* polar orthorhombic hafnium oxide (Pca21), Re-on-Hf substitution (Re_Hf): hybrid DFT (HSE06) (remark: spin-orbit coupling matters here, and is left out; less sure for a partly filled d or f shell; a charge may not be stable; the host's gap may be too narrow) transition level above valence band (-1/-2) 4.92 eV, transition level below conduction band (-1/-2) 1.16 eV, transition level above valence band (-2/-3) 4.98 eV, transition level below conduction band (-2/-3) 1.10 eV
* substitutional Mo on the W site in freestanding 2H-WSe2 monolayer: hybrid DFT (HSE06) (remark: such values missed their lab check) transition level above valence band (0/-1) 2.30 eV, transition level below conduction band (0/-1) -0.23 eV, transition level relative to the vacuum level (0/-1) -3.17 eV
* m-zirconia, Hg-on-Zr substitution (Hg_Zr), net spin moment: 1 μB for charge +1, 0 μB for charge 0, metastable defect configuration for charge +1: hybrid DFT (HSE06) transition level above valence band (+1/0) 0.94 eV, transition level below conduction band (+1/0) 4.35 eV
* HfZrO4 (Pc), F on O's site next to a vacancy of O, an ordered alloy, in its lowest form at each charge: DFT (r2SCAN) (remark: not checked against measurements) transition level above valence band (+1/0) 4.08 eV, pressure coefficient of the transition level's height above the valence band (+1/0) 9 meV/GPa, pressure coefficient of the transition level's depth below the conduction band (+1/0) 4 meV/GPa
* rhombohedral molybdenum disulfide, Ta-on-Mo substitution (Ta_Mo): DD-RSH-CAM + a hydrogenic model with r²SCAN's band mass (remark: spin-orbit coupling matters here, and is left out; less sure for a partly filled d or f shell; this method missed its lab check) transition level above valence band (0/-1) 0.08 eV, transition level below conduction band (0/-1) 1.30 eV
* anatase (titanium dioxide), Al at an interstitial site (Al_i): DD-RSH-CAM (remark: a lower state may be missing; this method missed its lab check) transition level above valence band (+3/+2) 4.46 eV, transition level below conduction band (+3/+2) 0.20 eV
* rutile SnO2 (P42/mnm), La on Sn's site: hybrid DFT (HSE06) (remark: less sure for a partly filled d or f shell; a lower state may be missing; the carriers may be the host's own; a charge may not be stable; the host's gap may be too narrow; not checked against measurements) transition level above valence band (+1/0) 0.35 eV, transition level below conduction band (+1/0) 2.51 eV
* bismuth ad-atom on a free-standing GaSe sheet one layer thick: r²SCAN+rVV10 with spin–orbit coupling (remark: such values missed their lab check) transition level above valence band (0/-1) 2.81 eV, transition level below conduction band (0/-1) -0.24 eV, transition level relative to the vacuum level (0/-1) -3.25 eV